crystal; symmetry; system; method; remark; isotropic hyperfine coupling constant of ⁶⁷Zn [MHz]; ⁶⁷Zn dipolar hyperfine coupling T (A∥ = a_iso + 2T) [MHz]
indium gallium zinc oxide (InGaZnO4); P2/m; nearest-neighbor Zn_Ga–N_O pair, Ga and Zn ordered in rows, charge +3, spin 1/2, on the O site with 1 Ga and 3 In at a mean 2.15 Å, about C1 symmetry, nucleus: Zn with 4 O at 1.94 to 2.19 Å, 3.01 Å from the atom with the most spin; DD-PBE0 on HSE06 geometries; the isotropic part lacks core polarization; 12.1; 1.40